Computed values

We ran r2SCAN+rVV10 on CuO (space group P4<sub>2</sub>/mmc) (biaxially strained by +3% in the (100) plane) and found that its DOS within ~0.2 eV of E<sub>F</sub> is 0.565 states/eV per atom, its avg. Fermi velocity v<sub>F</sub> is 2.893 10⁵ m/s, its energy relative to the unstrained structure is 18.19 meV atom⁻¹ and its avg. in-plane stress (+ = tension) is 9.386 GPa.

We ran rSCAN on Ta<sub>5</sub>In<sub>3</sub> (space group Cmmm) and found that its DOS within ~0.2 eV of E<sub>F</sub> is 0.526 states/eV per atom.

When C16 Zr2Ni (space group I4/mcm) (+2.25% uniaxial strain along [110], other dimensions held) is calculated with HSE06, the DOS within ~0.2 eV of E<sub>F</sub> is 0.651 states/eV per atom, the energy relative to the unstrained structure is 4.557 meV atom⁻¹ and the uniaxial tensile stress (negative in compression) is 3.404 GPa.

We ran PBEsol on TlPd<sub>5</sub>As (space group P4/mmm) (in the unit cell of CdPd<sub>5</sub>As) and found that its DOS within ~0.2 eV of E<sub>F</sub> is 0.146 states/eV per atom.